Simulation summary

[ωB97M-V/SMD//B3LYP-D4] reaction of SiH3-Cl with F⁻ in water that breaks the Si–Cl bond, associative pathway, 3 additional explicit waters, etchant concentration 1 mol/L (remark: this method missed its lab check; no saddle was found, so a constrained structure stands in for it): ΔG_TS2 relative to the free reactants (Si-Cl breaking, T = 25 °C) = -14.3 kJ/mol
[DLPNO-CCSD(T)/CBS//B3LYP-D4 plus ωB97M-V/SMD solvation] wet-etch step in which aqueous HF2⁻ breaks the Si-Sn bond of the SiGeSn cluster model SiH3-SnH3, associative pathway, 3 additional explicit waters, etchant concentration 1 mol/L (remark: this method missed its lab check; no saddle was found, so a constrained structure stands in for it): ΔG_TS2 relative to the free reactants (Si-Sn breaking, T = 25 °C) = 47.4 kJ/mol
[PBE0-D3(BJ)/SMD//B3LYP-D4] aqueous Si-Ge scission with F⁻ as the etching species (SiH3-GeH3 cluster for SiGe), associative pathway, 3 additional explicit waters, etchant concentration 1 mol/L (remark: this method missed its lab check; no saddle was found, so a constrained structure stands in for it; in ωB97M-V/SMD it lies below a neighboring minimum, so is no barrier from that side): ΔG_TS2 relative to the free reactants (Si-Ge breaking, T = 25 °C) = 67.1 kJ/mol
[ωB97M-V/C-PCM//B3LYP-D4] wet-etch step in which aqueous OH⁻ breaks the Ge-H bond of SiGe (modeled as the cluster Ge(SiH3)2(OH)-H), associative pathway, 3 additional explicit waters, etchant concentration 1 mol/L (remark: this method missed its lab check; no saddle was found, so a constrained structure stands in for it): ΔG_TS2 relative to the free reactants (Ge-H breaking, T = 25 °C) = 90.2 kJ/mol
[ωB97M-V/C-PCM//B3LYP-D4] the aqueous cleavage of the Ge-N bond of Ge(OH)3-NH2 (a cluster model of the oxidised surface of a nitride of Ge) by acid hydrolysis with H3O⁺, 3 further explicit waters, etchant at 1 mol/L, associative path (remark: this method missed its lab check; in ωB97M-V/SMD it lies below a neighboring minimum, so is no barrier from that side): ΔG‡(TS2, H transfer) measured from the separated reactants at 25 °C = -16.2 kJ/mol
[r²SCAN-D4/SMD//B3LYP-D4] breaking of the Sc-N bond in a cluster model of ScN, Sc(OH)2(H2O)-NHSc(OH)2(H2O), by HF with H3O⁺ participation in the aqueous phase, reactants plus 3 explicit H2O, preformed etchant complex conc. 1 M, incoming group attaches to the metal first (remark: this method missed its lab check; no saddle was found, so a constrained structure stands in for it; includes the metal's uptake of water; the metal may hold too few waters; forms with a further bridge, which can be much lower, were left out): ΔG_TS2 relative to the free reactants (Sc-N breaking, T = 25 °C) = -109.6 kJ/mol
[ωB97M-V/C-PCM//B3LYP-D4] the aqueous cleavage of the Ge-Ge bond of Ge(GeH3)2(OH)-GeH3 (a cluster model of germanium) by HF, 3 further explicit waters, etchant at 1 mol/L, direct path with no adduct (remark: this method missed its lab check; in ωB97M-V/SMD it lies below a neighboring minimum, so is no barrier from that side): ΔG‡(TS2, H transfer) measured from the separated reactants at 25 °C = 134.1 kJ/mol
[LC-ωPBE-D3(BJ)/SMD//B3LYP-D4] aqueous-phase oxidation of Si(OH)3-SnH3 (a cluster representing SiGeSn) at the Si-Sn bond by the HO2⁻ ion, reactants plus 3 explicit H2O, etchant conc. 1 M, multistep oxidative route (remark: this method missed its lab check; in ωB97M-V/SMD it lies below a neighboring minimum, so is no barrier from that side): ΔG(isolated reactants → TS2) at 25 °C (Sn-O formation, Si-Sn and O-O cleavage and H transfer in TS2) = 18.5 kJ/mol
[ωB97M-V/SMD//B3LYP-D4] the aqueous cleavage of the Si-N bond of SiF3-NHSiH3 (a cluster model of silicon nitride) by HF2⁻, 3 further explicit waters, etchant at 1 mol/L, associative path (remark: this method missed its lab check; in ωB97M-V/SMD it lies below a neighboring minimum, so is no barrier from that side): ΔG‡(TS2, H transfer) measured from the separated reactants at 25 °C = -13.2 kJ/mol
[r²SCAN-D4/SMD//B3LYP-D4] Si(NH2)(OH)2-NH2 + H3O⁺ acid hydrolysis reaction in water (Si–N cleavage, silicon nitride cluster model), associative pathway, 3 additional explicit waters, etchant concentration 1 mol/L (remark: this method missed its lab check; in ωB97M-V/SMD it lies below a neighboring minimum, so is no barrier from that side): ΔG‡(TS2, H transfer) measured from the separated reactants at 25 °C = -20.4 kJ/mol, Gibbs free energy change at 25 °C from the separated reactants to the third transition state (2 H transfers) = -21.2 kJ/mol
[LC-ωPBE-D3(BJ)/SMD//B3LYP-D4] aqueous cleavage of the Si-N bond of Si(OH)3-N(SiH3)2 (a cluster model of silicon nitride) by water (helped by NH4⁺), associative pathway, 3 additional explicit waters, etchant concentration 1 mol/L (remark: this method missed its lab check; in ωB97M-V/SMD it lies below a neighboring minimum, so is no barrier from that side): Gibbs free energy of TS2 (Si–N bond cleavage with 2 H transfers) relative to the separated reactants at 25 °C = 82.0 kJ/mol
[PBE0-D3(BJ)/SMD//B3LYP-D4] Si-O scission by HF with HCl (aqueous, SiO2 modeled as the cluster Si(OSiH3)(OH)2-OSiH3), explicit solvation by 3 extra waters, 1 molar etchant in preassociated form, associative channel (remark: this method missed its lab check; in ωB97M-V/SMD it lies below a neighboring minimum, so is no barrier from that side): ΔG‡(TS2, H transfer) measured from the separated reactants at 25 °C = 43.6 kJ/mol, G_rel of the 3rd TS (H transfer, T = 25 °C, zero at separated reactants) = 41.7 kJ/mol